At the r²SCAN level, Mg interstitial at a threading edge dislocation in GaN (gallium nitride) (space group P6₃mc) (Burgers vector 1/3⟨11-20⟩, line along [0001], glide plane (1-100), core structure: 8 ring, one defect per 10.4 Å of line) shows a nearest-neighbor distance of Mg at the dislocation core, charge state +1 of 2.02 Å, a Löwdin charge on Mg at the dislocation core in charge state +1 of 1.61 e, a Hirshfeld moment on the Mg atom at the dislocation core (q = +1) of 0.11 μB, a separation between the most favourable binding site and the centre of the dislocation core in charge state +1 of 1.4 Å and a ΔV/V (Voronoi) of its most favorable site in the clean core (q = +1) of 11.1 %.